δ-Ni2Al3 (P-3m1) / DFT-r2SCAN / density 4.89 g/cm3 / energy relative to the most stable decomposition products -29 meV per atom / E_coh 4.66 eV atom⁻¹ / DOS at the Fermi level 0.24 per eV per atom; vs observed: density = 4.787 g/cm³ (X-ray)
orthorhombic ordered Mg0.5Zn0.5S (Pnma) / DFT-r2SCAN / density 3.46 g/cm3 / E_coh 3.45 eV atom⁻¹
trigonal yttrium zinc nickel selenide Y2ZnNiSe5 (P-3m1) / r2SCAN+rVV10 / density 5.33 g/cm3 / energy relative to the most stable decomposition products 136 meV per atom / E_coh 4.54 eV atom⁻¹ / DOS at the Fermi level 0.25 per eV per atom
orthorhombic erbium hafnium zinc silicide ErHfZnSi2 (Cmcm) / DFT-r2SCAN / density 8.62 g/cm3 / energy relative to the most stable decomposition products 80 meV per atom / DOS at the Fermi level 0.34 per eV per atom